DFT results

PBEsol gives Rh2CuZn3 (Cmmm) a lowest optical phonon at the zone centre (negative if imaginary) of 79.08 cm⁻¹.

LDA gives BaAsH (R3m) a hole mass (harmonic mean over directions) of 0.234 m_e.

OFR2 predicts that PdNiAuIn (Pmmm) (ε_biax = -2% in the (001) plane) has a volume of 15 Å³ per atom.

r²SCAN+rVV10 gives ZrSSe (P21/m) a lattice constant a of 6.073 Å, a lattice constant b of 3.732 Å, a lattice constant c of 6.459 Å, a density of 4.588 g/cm³, a mean distance to the nearest neighbour of 2.599 Å and a β of the conventional cell of 90.66 °.

SCAN predicts that ZrMoN (P4/nmm) (+1% uniaxial strain along [110], other dimensions held) has a density of states within about 0.2 eV of the Fermi level of 0.395 states/eV per atom.

MS-PBEl gives Mg4S2SeTe (Amm2) an energy of formation of -1.3 eV per atom.

r2SCAN predicts that BaPbTe2 (R-3m) has a hole mass (harmonic mean over directions) of 0.418 m_e, a shear modulus (Hill average) of 19.81 GPa, a Young's modulus (Hill average) of 50.24 GPa, an elastic constant C11 of 60.31 GPa and an elastic constant C12 of 17.94 GPa.

r2SCAN predicts that awaruite (Ni3Fe) ([110] axis strained uniaxially by -3%) has a lowest optical phonon at the zone centre (negative if imaginary) of 211.5 cm⁻¹.

LDA predicts that TiNbVW (F-43m) (1.5 GPa) has a volume of 15 Å³ per atom.

r²SCAN+D3(BJ) predicts that indium(II) telluride (InTe) (R3m) (biaxially strained by -4.5% in the (0001) plane, cell otherwise fixed) has a mean distance to the nearest neighbour of 2.775 Å, a shortest distance from Te to its first shell of neighbours of 2.797 Å and a longest distance from Te to its first shell of neighbours of 2.799 Å.

PBEsol gives In3GaAl2As6 (P3m1) an elastic constant C44 of 27.70 GPa, a Poisson's ratio (Hill average) of 0.282, a Vickers hardness (empirical estimate) of 4.763 GPa, a longitudinal speed of sound in a polycrystal of 4.565 km/s, a transverse speed of sound in a polycrystal of 2.514 km/s and an elastic Debye temperature of 283.6 K.

r²SCAN+D3(BJ) predicts that VS2 (R3m) (-3.6% uniaxial strain along [1-100]) has a volume of 17 Å³ per atom.